SnInO₃ (P3̄1m, no. 162) by SCAN -> electron effective mass 0.22 m0